First-principles data

PdPb3O4 [P4mm] by HSE06+D3 → volume 17.9 Å³/atom
KAs3O4Cl2 [P1] by r2SCANh → calculated band gap 4.52 eV
Rh2Eu3LaSi6 [P6/mmm] by r2SCAN → volume 21.2 Å³/atom
alpha-protactinium metal, nonmagnetic calculation by r2SCAN → density 15.67 g/cm³, cohesive energy 6.37 eV/atom, states at Fermi level 2.156 per eV per atom [expt.: Pa (I4/mmm): density 15.4 g/cm³ (293 K, given as specific gravity), cohesive energy 563 kJ/mol (standard enthalpy of atomization)]
CdFeF5 [Immm] by r2SCAN+U → largest atomic moment 4.06 μB, magnetisation 0.00 T, lead of parallel spins over the best other order -63 meV per magnetic atom
ScFeRbF6 [I-4m2], element: Fe by PBEsol+U+V (U and V by linear response) → largest moment of an atom by PBEsol+U+V 3.43 μB
SmRuAsO [P4/nmm] by r2SCAN → formation energy -2.06 eV/atom
Co3CeB2 [P6/mmm] by r2SCAN → magnetic moment 0.00 μB/atom
ordered Na0.5Li0.5BH4 [P3m1] by HSE06 → calculated band gap 7.72 eV
RuRhO4 [Cmmm] by r2SCAN → volume 10.4 Å³/atom
magnesium disulfate [C2] by HSE06 → volume 14.4 Å³/atom
V5Cs2O13 [C2] by r2SCAN+U → density 3.16 g/cm³, energy above competing phases 53 meV/atom [expt.: V5Cs2O13 (tetragonal, I4mm): density 3.39 g/cm³]
Al6Mo [Cmcm] by r2SCAN → formation energy -0.11 eV/atom
SrGeB2O6 [R-3] by PBE → magnetic moment 0.00 μB/atom
sodium hexathiohypodiphosphate [C2/m] by HSE06 → formation energy -0.94 eV/atom
CuYBaSe3 [Cmcm], gap: HSE06, wavelength: 589, thickness: 500 by r2SCAN with independent particles and HSE06's gap, where absorption reaches 1 per μm (remark: by direct transitions alone, 0.70 eV above the indirect gap) → photon energy at which absorption reaches 1 per μm 2.51 eV